First-principles data

1. interstitial O at the (10 -9 -1 7)/(5 -11 6 7) asymmetric grain boundary (22°) of hcp Ru, 136 sites prescreened with a machine-learned potential, this one at rank 26 from the most stable, 0.84 solute atoms per square nanometre: r2SCAN + Landauer transport (remark: this method missed its lab check on pure metals' clean boundaries; the solute changed the boundary's structure) change in specific resistance relative to the clean grain boundary -0.014 fΩ m², RA product 0.648 fΩ m², ⟨R⟩ for electrons impinging from the (10 -9 -1 7) grain 50.2 %, ⟨R⟩ for electrons impinging from the (5 -11 6 7) grain 51.3 %, area-normalised Landauer conductance, G/A 0.7829 ×10¹⁵ S/m²